Task: estimate the PBEsol result for rhombohedral Ti3GaO6 (R3, #146).
Answer: excess enthalpy over a mechanical mixture of R-3c Ga2O3 and R-3c Ti2O3 79.41 meV atom⁻¹